Simulation summary

formula & symmetry & system & functional & remark & result \\
\hline
TaPtS2Se2 & Cm & free-standing 2D crystal, 2-layer stack & LDA & - & density of states within about 0.2 eV of the Fermi level 0.590 states/eV per atom \\
IrRh & Pmmn & (110) face, film 4.4 angstroms in thickness & PBEsol & doubtful & density of states within about 0.2 eV of the Fermi level 1.515 states/eV per atom \\
PtAg2 & P-3m1 & (10-11) face, film 4.6 angstroms in thickness & HISS & - & density of states within about 0.2 eV of the Fermi level 0.337 states/eV per atom \\
Ni2AgSi & P4/mmm & (110) face, film 3.9 angstroms in thickness & PBEsol & - & density of states within about 0.2 eV of the Fermi level 0.627 states/eV per atom \\
HfZrN & P3m1 & (11-20) surface, 14.5 Å film & HSE06 & - & density of states within about 0.2 eV of the Fermi level 0.494 states/eV per atom \\
Mo2CoNi2Si4 & P-3m1 & (11-20) surface, 7.5 Å film & optB88-vdW & - & density of states within about 0.2 eV of the Fermi level 0.967 states/eV per atom \\
YRhPdIn & F-43m & (110) surface, 9.4 Å film & BLYP & - & density of states within about 0.2 eV of the Fermi level 0.532 states/eV per atom \\
SrAg2SbAs & P4/nmm & (100) face, film 4.6 angstroms in thickness & r2SCAN & doubtful & density of states within about 0.2 eV of the Fermi level 0.502 states/eV per atom \\
LaCuAuGe2 & I-4m2 & (100) face, film 8.5 angstroms in thickness & HSE06 & - & density of states within about 0.2 eV of the Fermi level 0.369 states/eV per atom \\
Hf2IrSi2 & - & film, in (100) orientation,, about 8 Å thick, orientation given in the ordered crystal's axes, with cobalt in place of the outermost iridium & HSE06 & - & density of states within about 0.2 eV of the Fermi level 0.403 states/eV per atom; spin polarisation near the Fermi level 7.56 %; largest spin moment on one atom 1.832 μB \\
Zr2MoB6 & P6/mmm & - & HSE06 & - & density of states within about 0.2 eV of the Fermi level 0.225 states/eV per atom \\
ScPdCuSn & F-43m & (110) face, film 4.5 angstroms in thickness & r2SCAN & - & density of states within about 0.2 eV of the Fermi level 0.548 states/eV per atom \\
MgNi2H3 & Cmce & (110) face, film 4.0 angstroms in thickness & EV93 & - & density of states within about 0.2 eV of the Fermi level 0.329 states/eV per atom \\
CrGe2 & Pnma & (001) face, film 4.1 angstroms in thickness & PBEsol & - & density of states within about 0.2 eV of the Fermi level 0.613 states/eV per atom; spin polarisation near the Fermi level 29.55 %; largest spin moment on one atom 2.816 μB \\
VCoAs & Pnma & (001) face, film 6.8 angstroms in thickness & PBEsol & - & density of states within about 0.2 eV of the Fermi level 0.948 states/eV per atom; spin polarisation near the Fermi level -8.62 %; largest spin moment on one atom 1.229 μB \\
HfRhSi & Pnma & (010) face, film 7.8 angstroms in thickness & HSE06 & - & density of states within about 0.2 eV of the Fermi level 0.538 states/eV per atom \\